Calculated properties

Crystal	Space group	System	Method	ρ$_{0}$ × λ (∥ c) [10⁻¹⁶ Ω m²]
Mo$_{4}$Cu	I4/m, No. 87	-	r2SCAN	7.430
BaGe2Sn3	P6/mmm	-	r2SCAN	9.464
Zr$_{3}$ZnAl$_{2}$	P4/mmm, No. 123	-	r2SCAN	22.10
Cu$_{4}$BP	P4/mmm, No. 123	-	r2SCAN	7.935
Ta$_{2}$V$_{3}$Nb	R-3m, No. 166	-	r2SCAN	10.22
TiNi$_{2}$P$_{2}$	I4/mmm, No. 139	on the lattice of ScNi2P2	r2SCAN	27.50
In$_{3}$S	R-3m, No. 166	on the lattice of In3Se	PBEsol	13.01
Ti$_{2}$PtCuAl$_{2}$	P-6m2, No. 187	-	r2SCAN	4.802
Al2HfZn3	P4/mmm	-	PBEsol	34.39
YAu$_{2}$Zn$_{3}$	P6/mmm, No. 191	-	r2SCAN	12.47
TaNbPd	P4/nmm, No. 129	-	r2SCAN	17.99
RuAl$_{5}$	P4/mmm, No. 123	-	r2SCAN	16.37